## Al at the Σ9 (114)[1-10] symmetric tilt grain boundary in bcc W, substituting for W, 1.17 solute atoms per nm²
r2SCAN + Landauer transport results
remark: this method missed its lab check on pure metals' clean boundaries; the functionals differ widely on the added resistance; may not be converged
ΔRA relative to the clean boundary: 0.030 fΩ m²
specific resistance: 1.36 fΩ m²
mean reflection coefficient for electrons: 54.2 %
ballistic Landauer conductance per unit area: 0.3988 ×10¹⁵ S/m²

## (011)-twinned MnP-type NiSi with Si replaced by Co at the twin boundary, solute coverage 1.51 atoms/nm²
LDA + Landauer transport results
remark: the same calculation in r2SCAN missed its lab check on pure metals' clean boundaries; the solute hardly binds there; the solute's site lies off the boundary plane; what a magnetic solute adds depends strongly on the functional; may not be converged
ΔRA relative to the clean boundary: 0.52 fΩ m²
specific resistance: 2.28 fΩ m²
mean reflection coefficient for electrons: 56.6 %
ballistic Landauer conductance per unit area: 0.2480 ×10¹⁵ S/m²